Simulation summary

r²SCAN predicts that Li₄Pt₂AlGe (P4̄m2) has a zz component of the Pt electric-field-gradient tensor in its principal axis system of 4.58 ×10²¹ V/m² and a (V_xx − V_yy)/V_zz at the Pt site of 0.89. r²SCAN gives Sc₄Pt₂Cu₃ (P3̄m1) a zz component of the Pt electric-field-gradient tensor in its principal axis system of -4.52 ×10²¹ V/m² and a (V_xx − V_yy)/V_zz at the Pt site of 0.00. r²SCAN gives FeRhPt₂ (P4/mmm) a zz component of the Pt electric-field-gradient tensor in its principal axis system of 3.51 ×10²¹ V/m² and a (V_xx − V_yy)/V_zz at the Pt site of 0.00. r²SCAN predicts that K₃Ir₂H₉ (P6₃/mmc) has a zz component of the Ir electric-field-gradient tensor in its principal axis system of -21.8 ×10²¹ V/m², a (V_xx − V_yy)/V_zz at the Ir site of 0.00, a size of the Ir NMR quadrupolar coupling C_Q of 431 MHz and a max. NQR freq. (Ir) of 215 MHz. r2SCAN+rVV10 gives IrBrCl3 (Cc) a zz component of the Ir electric-field-gradient tensor in its principal axis system of -13.5 ×10²¹ V/m², a (V_xx − V_yy)/V_zz at the Ir site of 0.31, a size of the Ir NMR quadrupolar coupling C_Q of 266 MHz and a max. NQR freq. (Ir) of 135 MHz. r²SCAN predicts that Zr₂Nb₂Au (I4/mmm) has a zz component of the Au electric-field-gradient tensor in its principal axis system of -21.5 ×10²¹ V/m², a (V_xx − V_yy)/V_zz at the Au site of 0.00, a size of the Au NMR quadrupolar coupling C_Q of 284 MHz and a max. NQR freq. (Au) of 142 MHz. r²SCAN predicts that Mg₆IrAg₂ (P3̄m1) has a zz component of the Ir electric-field-gradient tensor in its principal axis system of -0.72 ×10²¹ V/m², a (V_xx − V_yy)/V_zz at the Ir site of 0.00, a size of the Ir NMR quadrupolar coupling C_Q of 14.3 MHz and a max. NQR freq. (Ir) of 7.14 MHz. r²SCAN predicts that SrMgAu₂Si (I4̄m2) has a zz component of the Au electric-field-gradient tensor in its principal axis system of 28.8 ×10²¹ V/m², a (V_xx − V_yy)/V_zz at the Au site of 0.35, a size of the Au NMR quadrupolar coupling C_Q of 381 MHz and a max. NQR freq. (Au) of 194 MHz. r²SCAN predicts that ZnIrF₆ (P3̄1c) has a zz component of the Ir electric-field-gradient tensor in its principal axis system of 45.5 ×10²¹ V/m² and a (V_xx − V_yy)/V_zz at the Ir site of 0.00. r²SCAN predicts that Ca₅Pd₂Pt (I4/mcm) has a zz component of the Pt electric-field-gradient tensor in its principal axis system of -7.53 ×10²¹ V/m² and a (V_xx − V_yy)/V_zz at the Pt site of 0.00. r2SCAN+rVV10 predicts that Rb₃K₂AuSb₂ (R3̄m) has a zz component of the Au electric-field-gradient tensor in its principal axis system of -52.1 ×10²¹ V/m² and a (V_xx − V_yy)/V_zz at the Au site of 0.00. r²SCAN gives Ti₅AuGa₄ (P4/mmm) a zz component of the Au electric-field-gradient tensor in its principal axis system of -18.1 ×10²¹ V/m², a (V_xx − V_yy)/V_zz at the Au site of 0.04, a size of the Au NMR quadrupolar coupling C_Q of 240 MHz and a max. NQR freq. (Au) of 120 MHz.